{"formula": "appearance of Cl⁺ from gaseous TiCl(OH) under electron impact (co-products: Ti(OH) + 2 e⁻)", "xc": "B2GP-PLYP-D3(BJ)//ωB97X-D3(BJ)", "remark": "not checked against measurements; a ground state's spin is unsure", "0 K thermochemical limit for the reaction [eV]": 18.15}
{"formula": "gas-phase reaction Ru(C2H5)Cp(CO) + HOSiH2OSiH2OH → RuH(OSiH2OSiH2OH)(C2H5)Cp(CO)", "case": "second reactant: a molecular model of a pair of neighbouring silanols; surface modeled: silica", "xc": "transition-state theory with Eckart tunneling on r²SCAN-D4//ωB97X-D3(BJ)", "remark": "not checked against measurements; a proton relay through the neighboring OH wasn't searched, and can be far lower", "log10 k at 100 °C (high-pressure limit, k in cm³ molecule⁻¹ s⁻¹)": -23.4, "log10 k at 200 °C (high-pressure limit, k in cm³ molecule⁻¹ s⁻¹)": -22.1, "log10 k at 300 °C (high-pressure limit, k in cm³ molecule⁻¹ s⁻¹)": -21.1, "log10 k at 400 °C (high-pressure limit, k in cm³ molecule⁻¹ s⁻¹)": -20.5}
{"formula": "a-InGaZnO (In:Ga:Zn = 1:3:2)", "case": "Ga atom (bonded to 4 O at 1.80 to 1.86 Å), quenched sample no. 2, free of defects", "xc": "DFT-r2SCAN", "remark": "such values missed their lab check; a learned potential made the glass", "C_Q (e²qQ/h) of ⁷¹Ga [MHz]": -13.9, "η_Q": 0.58}
{"formula": "B3Nb2", "sg": "Cmcm, No. 63", "xc": "RPBE", "remark": "not checked against measurements", "ρ₀λ product along a (constant mean free path approximation) [×10⁻¹⁶ Ω m²]": 11.1, "ρ₀λ product along b (constant mean free path approximation) [×10⁻¹⁶ Ω m²]": 14.4, "ρ₀λ product along c (constant mean free path approximation) [×10⁻¹⁶ Ω m²]": 8.63, "direction-averaged ρ₀λ product (constant mean free path approximation) [×10⁻¹⁶ Ω m²]": 10.9}
{"formula": "AlEt3 adsorbed on amorphous SiO2 with 4.1 OH per nm²", "case": "associative (non-dissociative) adsorption at 0.69 nm⁻²", "xc": "RPBE-D3//r²SCAN+rVV10", "remark": "the same calculation in r2SCAN+rVV10 missed its lab check; one small patch, and a learned potential made the glass; counts from the monomer, though the vapour can be largely dimers; the surface is metastable, as it has a lower form; at best metastable, as a reacted form is lower in r2SCAN+rVV10", "binding energy to the surface (negative if bound) [eV]": -0.93}
{"formula": "pristine NiAl (110) facet", "case": "surface Al atom (bonded to 6 Ni and 4 Al, and to Ni of the adsorbate; level with the adsorbate-free surface's top heavy atom) beside reacted Ni(CO)4 (split into C3NiO3 (on Al and Ni) and CO (on Ni)), 1.08 nm⁻² coverage", "xc": "RPBE ΔSCF on r²SCAN+rVV10 geometries", "remark": "its lab check passed, but had no case like this; its calibration, in a metal, may not carry over; other products may be lower", "Al 2p3/2 core-level binding energy (CLBE, Fermi-level reference, aligned to one measured peak) [eV]": 72.49}
{"formula": "monoclinic Ga2O3", "case": "Vac_Ga–Ge_Ga pair, lowest-energy structure taken separately for each charge", "xc": "DFT-HSE06", "remark": "not checked against measurements", "change in defect formation energy at -1.5% volumetric strain under hydrostatic deformation, charge state -2, Fermi level at the VBM [meV]": -5, "change in defect formation energy at +1.5% volumetric strain under hydrostatic deformation, charge state -2, Fermi level at the VBM [meV]": -11, "E_form(ε_biax = -2%) − E_form(ε_biax = 0), (001) plane, q = -2, E_F = E_V [meV]": -286, "E_form(ε_biax = +2%) − E_form(ε_biax = 0), (001) plane, q = -2, E_F = E_V [meV]": -66, "strain-induced shift in formation energy for charge state q = -2 with E_F at the valence band maximum, uniaxial stress along [100], ε = -1% [meV]": 84, "strain-induced shift in formation energy for charge state q = -2 with E_F at the valence band maximum, uniaxial stress along [100], ε = +1% [meV]": -99}
{"formula": "Al2Au", "sg": "Fm-3m, No. 225", "case": "F hopping between interstitial positions, highest-energy TS for 3D migration, F neighbors: 3 Al", "xc": "DFT-r2SCAN", "nearest F–Al separation [Å]": 1.87, "separation of the fluorine atom from the closest ideal F-neighboring aluminum lattice site [Å]": 1.93, "jump length λ of the fluorine atom [Å]": 1.91}
{"formula": "non-crystalline In-Zn oxide of metal composition In:Zn = 5:1", "case": "Zn atom (bonded to 4 O; 2.67 Å from the defect) at an O vacancy holding one H (charge +1; as H on metal; the missing O was bonded to 1 In and 2 Zn; nearest metals In at 1.8 Å, Zn at 2.1 Å, Zn at 2.7 Å, In at 3.6 Å and In at 3.6 Å)", "xc": "DFT-r2SCAN", "remark": "such values missed their lab check; a learned potential made the glass", "⁶⁷Zn C_Q [MHz]": -25.2, "η_Q": 0.81}
{"formula": "regular Al-O bond near the interface of Al2O3 on Ge(001)", "case": "0.9 Å into the amorphous Al2O3 from interface 1, the upper (001) face of Ge against Al2O3, total charge 0, reaction: Al-O + H2 → Al-H + H-O", "xc": "DFT-HSE06", "remark": "one path at one site in one model; not checked against measurements", "energy change from the isolated neutral site and gaseous H2 to the initial state [eV]": 0.14, "E_TS relative to neutral site + H2(g) [eV]": 2.34, "final-state energy on the reaction path, measured from the unreacted neutral site and isolated H2 [eV]": 2.27}
{"formula": "F–H bond cleavage in adsorbed HF on Mo(111), leaving F* and H*", "xc": "optB88-vdW//rev-vdW-DF2", "remark": "not checked against measurements", "Δ_rE for separately adsorbed species [eV]": -1.60}
{"formula": "isolated neutral N–Hf atom pair", "case": "lowest electronic state found, classical scattering, repulsive part of the potential, vs. center-of-mass energy", "xc": "scalar-relativistic r²SCAN", "remark": "not checked against measurements", "diffusion cross-section Q⁽¹⁾ at E = 100 eV [Å²]": 2.62, "diffusion cross-section Q⁽¹⁾ at E = 300 eV [Å²]": 1.63, "diffusion cross-section Q⁽¹⁾ at E = 1000 eV [Å²]": 0.841, "diffusion cross-section Q⁽¹⁾ at E = 3000 eV [Å²]": 0.402}
{"formula": "orthorhombic Pca2_1 HfO2 with Gd and Ti on 12.5% and 6.25% of the cation sites and compensating V_O on 3.12% of the O sites", "case": "zero stress, single Hf26Gd4Ti2O62 SQS, lowest-energy unconstrained switching path found, 32 f.u. reversed", "xc": "DFT-r2SCAN", "remark": "not checked against measurements; the polar phase is strongly distorted", "polarization switching barrier [meV per formula unit]": 51.2}
{"formula": "a shorted capacitor of polar (Pca21) Hf0.5Zr0.5O2 (111) between Ru(0001) electrodes", "case": "6 cation planes thick, ordered alloy, hcp Ru strained to fit the film, abrupt single-domain model, polarization counted from cubic fluorite, with 1/2 O added and 1/2 H added for each outermost cation at its top interface, polarized toward the top interface", "xc": "r²SCAN+rVV10", "remark": "not checked against measurements; the film became distorted at an interface", "zero-field surface-normal polarization of the local structure at mid-thickness (cubic fluorite taken as P = 0) [μC/cm²]": 43.0, "D at the film center [μC/cm²]": 45.0, "out-of-plane strain at the film centre with respect to bulk constrained to the same in-plane lattice [%]": -0.5, "average out-of-plane polar displacement of cations relative to anions in the bulk [Å]": 0.17}
{"formula": "aminated monoclinic HfO2(001), with 3.8 bridging NH2 and 3.8 bridging OH per nm²", "case": "reaction N-H* + SiMe3(NMe2) → N-SiMe3* + HNMe2 (first ligand exchange), 1.06 nm² surface cell", "xc": "RPBE//r²SCAN+rVV10", "remark": "r2SCAN+rVV10 missed its lab check on barriers", "surface reaction barrier from the adsorbed reactant, E_act [eV]": 1.95, "energy of the transition state above the separated reactants [eV]": 2.32, "backward barrier from the adsorbed products [eV]": 1.69, "energetic span δE, max(E_j − E_i) with state j after state i, desorption included [eV]": 2.32}
{"formula": "4-layer stack of BN in Ab Ca Ab Ba stacking", "case": "sites labeled bottom to top, uppercase for anions and lowercase for cations", "xc": "rev-vdW-DF2", "remark": "not checked against measurements", "lattice constant a (taken from the isolated layer and kept fixed) [Å]": 2.509, "interlayer adhesion energy per interface [meV Å⁻²]": 21.09, "out-of-plane potential difference (top minus bottom, in vacuum) [mV]": 4.7, "2D electric polarization along the upward surface normal [pC/m]": 0.042}
{"formula": "the gas-phase reaction Ge(OtBu)4 + NH3 → Ge(NH2)(OtBu)3 + tBuOH", "xc": "transition-state theory on ωB97M(2)//PBE0-D3(BJ)", "remark": "not checked against measurements; the barrier from the reactants' complex may be much higher", "log10 of the rate per molecule in s⁻¹ at a co-reactant partial pressure of 100 Pa and 200 °C": -10.8, "log10 of the rate per molecule in s⁻¹ at a co-reactant partial pressure of 100 Pa and 300 °C": -8.4, "log10 of the rate per molecule in s⁻¹ at a co-reactant partial pressure of 100 Pa and 400 °C": -6.8}
{"formula": "orthorhombic Pca2_1 Hf0.5Zr0.5O2 with Ga and Sc on 3.12% and 3.12% of the cation sites and compensating V_O on 1.56% of the O sites", "case": "zero stress, one Hf15Zr15GaScO63 special quasirandom structure (SQS)", "xc": "DFT-r2SCAN", "remark": "not checked against measurements", "a-axis lattice parameter [Å]": 5.256, "lattice parameter b [Å]": 5.044, "cell parameter c [Å]": 5.080}
{"formula": "gaseous MoBr5", "case": "name: molybdenum pentabromide", "xc": "binary-encounter-Bethe (BEB) theory on Hartree-Fock orbitals with an ωB97M-V threshold", "remark": "not checked against measurements; its ionization threshold is unsure; Hartree-Fock's electronic state may differ from DFT's", "total electron ionization cross section at 70 eV [Å²]": 22.7, "total electron ionization cross section at 100 eV [Å²]": 21.5, "total electron ionization cross section at 200 eV [Å²]": 16.3, "total electron ionization cross section at 500 eV [Å²]": 9.27, "total electron ionization cross section at 1000 eV [Å²]": 5.54}
{"formula": "3C-CSi", "case": "Cr_Si defect, 1×10^20 uncharged defects per cm³, each with 2 unpaired electrons", "xc": "r²SCAN + T-matrix and Boltzmann transport", "remark": "this method missed its lab check; leaves out scattering by the defect's spin or reorientation; may not be converged in the phonon mesh", "lattice thermal conductivity at 300 K with a boundary scattering length of 20 nm [W/m-K]": 30.9, "lattice thermal conductivity at 300 K with a boundary scattering length of 100 nm [W/m-K]": 70.7, "lattice thermal conductivity at 300 K with a boundary scattering length of 1000 nm [W/m-K]": 134}
{"formula": "fourth transition state in the aqueous cleavage of the Ge-O bond of Ge(OH)F2-OGe(OH)3 (a cluster model of GeO2) by HCl", "case": "3 further explicit waters, etchant at 1 mol/L, its parts already together, associative path; at this point: Ge-O breaks", "xc": "B3LYP-D4/C-PCM", "distance between the central Ge and the leaving O [Å]": 3.243, "magnitude of the imaginary frequency ν‡ [1/cm]": 39}
{"formula": "MgZn2-type Re2Sc", "case": "after r2SCAN structural relaxation", "xc": "DFT-HSE06", "average carrier speed at the Fermi level [×10⁵ m/s]": 5.55}
{"formula": "MeOH adsorbed on W(110), with half a layer of O in threefold hollows (2×1)", "case": "associative (non-dissociative) adsorption at 0.88 nm⁻²", "xc": "rev-vdW-DF2", "remark": "not checked against measurements", "binding energy to the surface (negative if bound) [eV]": -0.82}
{"formula": "short-circuited TiN(111)/ZrO2(001)/TiN(111) capacitor with a polar Pca2_1 film and Ti-terminated electrodes", "case": "6 cation planes thick, rock-salt TiN strained to fit the film, abrupt single-domain model, polarization counted from cubic fluorite, at the interface that the polarization points toward", "xc": "r²SCAN+rVV10", "remark": "not checked against measurements; the film reconstructed here", "areal density of contacts between oxygen in the film and titanium in the electrode [per nm²]": 22.5, "smallest interatomic separation between film-side O and electrode-side Ti [Å]": 2.01, "average length of interfacial contacts between O atoms of the film and Ti atoms of the electrode [Å]": 2.16, "areal density of contacts between zirconium in the film and titanium in the electrode [per nm²]": 23.8, "smallest interatomic separation between film-side Zr and electrode-side Ti [Å]": 2.74, "average length of interfacial contacts between Zr atoms of the film and Ti atoms of the electrode [Å]": 3.24}
{"formula": "Mg-Ta co-doped wurtzite AlN with 25% Mg and 12.5% Ta on the cation sites", "case": "(0001) growth plane, -1% biaxial strain, disorder represented by a single quasi-random Al30Mg12Ta6N48 supercell", "xc": "DFT (LDA)", "remark": "not checked against measurements", "stiffened longitudinal acoustic velocity along c [km s⁻¹]": 7.94}
{"formula": "GeSi3", "sg": "P-4m2, No. 115", "case": "Ga_Si defect, ordered alloy, Wyckoff position 2g with 2 Si and 2 Ge neighbors at an average distance of 2.38 Å", "xc": "r²SCAN with HSE06 band edges + a hydrogenic model with r²SCAN's band mass", "remark": "this method missed its lab check", "transition level ε(0/−1) measured from the VBM [eV]": 0.03, "transition level ε(0/−1) measured down from the CBM [eV]": 0.90}
{"formula": "surface reaction SiClN(C(CH3)(NCH(CH3)2))(CH(CH3)2)(ads) → SiN(C(CH3)(NCH(CH3)2))(CH(CH3)2)(ads) + Cl(ads) on δ-Ni2Si(100) with Ni termination (lattice parameters b < a < c)", "xc": "harmonic transition-state theory on optB88-vdW//rev-vdW-DF2", "remark": "the same calculation in rev-vdW-DF2 missed its lab check on barriers; the surface itself rearranges", "lg(k_rev/s⁻¹) at 300 °C, site-normalised, unit coverages": 7.1}
{"formula": "a free-standing (01-12) film of 8 cation layers cut from α (corundum, R-3c) Al2O3", "case": "indexed on a 4.8 × 4.8 × 13.0 Å cell, bare", "xc": "LDA on r²SCAN+rVV10 geometries", "remark": "not checked against measurements", "E_surf (mean of both faces) [J/m2]": 2.03, "energy relative to the bulk α (corundum, R-3c) phase [meV per cation]": 385.7, "magnitude of the vacuum-level step across the film [eV]": 0.00}
{"formula": "vacancy-compensated Sc-doped Pca2₁ HfO2, Sc on 12.5% of cation sites and vacancies on 3.12% of O sites", "case": "zero stress, one Hf28Sc4O62 SQS supercell, coherent switching, oxygen moving across the cation planes, Pbcm pathway", "xc": "HSE06 on r²SCAN+rVV10 geometries", "calculated electronic band gap (at the transition state) [eV]": 5.20}
{"formula": "a-InGaZnO4 cooled at a rate of 3 × 10¹² K/s", "case": "In atom (neighbours O at 2.08, 2.12, 2.22 and 2.55 Å; H at 1.73 Å; nearest metal Zn at 3.09 Å; 1.73 Å from the defect) at an O vacancy holding two H (charge 0; as two H on metals; the missing O was bonded to 1 In, 1 Ga and 1 Zn; nearest metals Zn at 2.1 Å, In at 2.1 Å, Zn at 2.7 Å, Ga at 3.0 Å and Ga at 3.1 Å)", "xc": "DFT-r2SCAN", "remark": "not checked against measurements; a learned potential made the glass; with the core hole its sign may differ", "ΔE_B(In 1s, initial state) with respect to the pristine-film In average [eV]": 0.14, "initial-state In 1s core-level binding energy shift relative to the same atom in the defect-free structure [eV]": -0.29}
{"formula": "a-InGaZnO (In:Ga:Zn = 2:1:2)", "case": "O atom (bonded to 1 In, 1 Ga and 2 Zn; 2.83 Å from the defect) at an O vacancy (charge +2; the missing O was bonded to 2 In, 1 Ga and 1 Zn; nearest metals Ga at 2.1 Å, Zn at 2.4 Å, In at 2.4 Å, In at 2.6 Å and Ga at 3.2 Å)", "xc": "HSE06 on r²SCAN geometries", "remark": "such values missed their lab check; a learned potential made the glass", "C_Q(¹⁷O) [MHz]": 3.89}
{"formula": "gas-phase dissociative attachment (e + Ni(OH) → OH + Ni⁻)", "xc": "ωB97M-V//ωB97X-D3(BJ)", "remark": "not checked against measurements; the double hybrid and the other functionals disagree", "0 K thermochemical limit for the reaction [eV]": 2.38}